{"compound": "orthorhombic ordered Mg0.5Zn0.5Se", "space_group": "Pmc2_1, No. 26", "system": "Tm substitutional on Zn (TmZn), in the growth that favours it most", "method": "r2SCAN+rVV10 with HSE06 band edges", "formation energy with Fermi level at valence band top (charge +1) [eV]": -0.76, "formation energy with Fermi level at valence band top (charge 0) [eV]": 2.20, "formation energy with Fermi level at valence band top (charge -1) [eV]": 5.30}